Computed values

Task: estimate the HSE06 result for rhombohedral ordered Mg0.8Cd0.2Te in R3m, No. 160.
Answer: theoretical E_gap 2.53 eV

Task: estimate the PBEsol result for the (100) monoclinic RhSrBaO3 surface in C2/m, No. 12 (film thickness 6.5 Å).
Answer: surface energy 0.59 J m-2

Task: estimate the HSE06 result for the (100) tetragonal Sc4CNO2 surface in I4/mmm, No. 139 (film thickness 9.0 Å).
Answer: theoretical E_gap 0.00 eV

Task: estimate the PBEsol result for monoclinic AlFeMnB2 in C2/m, No. 12.
Answer: mass per unit volume 5.864 g/cm³, average nearest-neighbor distance ⟨dNN⟩ 1.996 Å, lattice parameter along the a axis 5.782 Å, cell length b 5.675 Å, lattice parameter c 5.687 Å and cell angle beta (conventional cell) 104.6 deg

Task: estimate the MACE-MPA-0 (machine-learned potential) result for triclinic V4Ni3CuO14 in P1, No. 1.
Answer: cell volume per atom 13.7 Å3/atom

Task: estimate the PBEsol result for Pt5Ni in Pm.
Answer: cell volume per atom 14.5 Å3/atom

Q: What does PET-OMat-S (machine-learned potential) give for tetragonal ReLaK2N4 in I-4, No. 82 (remark: doubtful: it relaxed to a cell whose proportions differ from the given one's by over 8%)?
A: The VRH shear modulus G is 13.71 GPa, the Hill-averaged Young's modulus is 37.02 GPa, the C11 is 75.39 GPa, the C12 is 22.18 GPa, the C13 is 36.65 GPa and the C33 is 40.88 GPa.

Q: What does MS-PBEl give for cubic Sn4Ru4Sr3 in I-43m, No. 217 (remark: doubtful: it includes the strain energy of another functional's geometry)?
A: The formation energy from the elements is -0.33 eV per atom.

Task: estimate the OFR2 result for hexagonal scandium monotelluride (ScTe) in P63/mmc, No. 194.
Answer: D(E) averaged from about 0.4 eV below to about 0.4 eV above EF 0.691 states/eV per atom

Q: What does PBEsol give for trigonal Cu2Pt7 in P-31m, No. 162?
A: The C33 is 397.3 GPa, the C44 is 63.53 GPa, the Poisson's ratio from the Hill-averaged bulk and shear moduli is 0.351, the speed of sound (longitudinal, polycrystalline) is 4.438 km s⁻¹, the speed of sound (shear waves, polycrystal) is 2.128 km s⁻¹ and the Debye temperature from elastic wave velocities is 293.3 K.

Q: What does MACE-MPA-0 (machine-learned potential) give for a neutral N interstitial in TaNb6In in Pm-3 (32-atom cell, from the pure elements)?
A: The ΔEf is -1.55 eV.

Q: What does MACE-MPA-0 (machine-learned potential) give for the (100) surface of Ta4Ga2C in Pbam (7.2 Å film)?
A: The surface energy is 2.00 J m-2.

Task: estimate the r²SCAN result for magnesium-site vanadium in karrooite (magnesium dititanate) in Cmcm, No. 63 (substituted fraction x = 1/6).
Answer: total spin magnetic moment of the cell 3 Bohr magnetons

Task: estimate the MS-PBEl result for the (11-20) trigonal BeSrSbH surface in P3m1, No. 156 (film thickness 8.4 Å).
Answer: theoretical E_gap 1.49 eV

Q: What does PBEsol give for zirconium-site scandium (site 4 of 6) in monoclinic IrZr10Sb5 in C2, No. 5 (substituted fraction x = 1/20)?
A: The substitution energy is -0.09 eV.

Q: What does r²SCAN give for gallium-site nickel in GaInO3 II (substituted fraction x = 1/8)?
A: The substitution energy is 3.72 eV.